Computed values

Crystal, Symmetry, Theory, Bulk modulus [GPa]
Al5 As4 Ga1 Sb2, "P2, no. 3", SevenNet-l3i5+D3(BJ) (machine-learned potential), 65